r²SCAN on HSE06 geometries gives a Pd atom occupying a Ti lattice site (Pd_Ti) in rutile (titanium dioxide) (charge -1, spin 1/2, about D2h symmetry, nucleus: Ti with 6 O at 1.88 to 2.01 Å, 2.91 Å from the atom with the most spin, mean of 2 alike) (remark: hardly checked against measurements for such a metal; in a test radical the isotropic part was over 25% off the all-electron value) a ⁴⁷Ti isotropic hyperfine coupling constant of 0.55 MHz and a ⁴⁷Ti anisotropic hyperfine coupling b (A∥ = a + 2b) of 0.37 MHz.